Calculated properties

We ran r2SCAN on SrCo3O4 (P4/mmm, No. 123) (remark: doubtful) and found that its GH is 41.40 GPa, its E_VRH is 107.8 GPa, its elastic stiffness coefficient c11 is 298.1 GPa, its elastic stiffness coefficient c12 is 111.2 GPa, its elastic stiffness coefficient c13 is 29.37 GPa and its elastic stiffness coefficient c33 is 79.73 GPa.